Formula; System; Method; Remark; ΔBE (O 1s, same atom, with defect minus without) [eV]; O 1s chemical shift due to initial-state effects, relative to the same atom in the defect-free system [eV]; Final-state contribution to the O 1s core-level shift relative to the same atom without the defect [eV]
SiO2 on (110) silicon; "O atom (bonded to 2 Si at 1.63 to 1.67 Å with an angle of 134°; 2.9 Å from the defect's centre; 0.3 Å into the amorphous SiO2 from the interface) at a Si dangling bond (backed by two O and one Si) with added OH (charge 0; 1.6 Å into the amorphous SiO2 from the interface) in a stack"; PBEsol ΔSCF on HSE06 geometries; "atoms' shifts narrowly missed their lab check; one small model of the interface"; 0.19; 0.24; -0.05